Computed values

monolayer SnS on Sn(100)
functional: r2SCAN+rVV10
work of adhesion W_adh for rigid separation: 0.504 J/m^2
height of the monolayer above the substrate surface: 3.18 angstrom
work function Φ of the contact: 4.23 eV
vacuum-level shift ΔE_vac upon sheet adsorption: -0.241 eV

1L molybdenum ditelluride supported on tin (101)
functional: r2SCAN+rVV10
work of adhesion W_adh for rigid separation: 0.410 J/m^2
height of the monolayer above the substrate surface: 3.30 angstrom
work function Φ of the contact: 4.17 eV
vacuum-level shift ΔE_vac upon sheet adsorption: 0.0513 eV